First-principles data

DFT (LDA) run on Ag4Al3 in R3, neutral Al vacancy, 28-atom cell, Ag-rich (remark: doubtful: it includes the strain energy of another functional's geometry) finished: E_f = 0.4 eV
DFT-r2SCAN run on rhombohedral AuCoO2 in R-3m, #166, neutral Au-on-Co antisite defect, 28-atom cell, from the pure elements finished: E_f = 5.9 eV
r²SCAN+SOC run on hexagonal GeN2SiV4 in P-6m2, #187, neutral He at an interstitial site, 32-atom cell, from the pure elements (remark: doubtful: it includes the strain energy of another functional's geometry) finished: E_f = 4.7 eV
r²SCAN+D3(BJ) run on Na4BaAs2 in R-3m, neutral Na vacancy (11-fold site), 28-atom cell, from the pure elements (remark: doubtful: it includes the strain energy of another functional's geometry) finished: E_f = 1.3 eV
DFT-HSE06 run on tetragonal CaMo2O8Sr in I-4m2, #119, neutral missing O atom (site 2 of 2), 36-atom cell, from the pure elements finished: E_f = 4.8 eV
PET-OMAD-S (machine-learned potential) run on tetragonal Hf2Pd9Sn in P4/mmm, #123, neutral Pd-on-Hf antisite defect, 24-atom cell, from the pure elements finished: E_f = 3.5 eV
DFT-PBEsol run on rhombohedral AsLaSbY in R3m, #160, neutral Sb interstitial, 28-atom cell, from the pure elements finished: E_f = 2.3 eV
PET-OMat-S+D3(BJ) (machine-learned potential) run on Ba2ZnNAs in P21/m, neutral As interstitial, 30-atom cell, from the pure elements finished: E_f = 1.4 eV
DFT-PBEsol run on tetragonal C2MoSi in P-4m2, #115, neutral Si-on-Mo antisite defect, 32-atom cell, from the pure elements finished: E_f = -1.6 eV
DFT-r2SCAN run on triclinic MoTe8TiW2 in P1, #1, neutral Te-on-W antisite defect, 24-atom cell, from the pure elements (remark: doubtful: it includes the strain energy of another functional's geometry) finished: E_f = 2.7 eV
optB88-vdW run on monoclinic InN8Sc5Y2 in C2/m, #12, neutral missing Sc atom (site 3 of 3), 32-atom cell, from the pure elements (remark: doubtful: it includes the strain energy of another functional's geometry) finished: E_f = 9.3 eV
DFT-PBEsol run on Sc3Ni7P4 in C2/m, neutral Ni vacancy (site 4 of 4), 28-atom cell, from the pure elements finished: E_f = 1.5 eV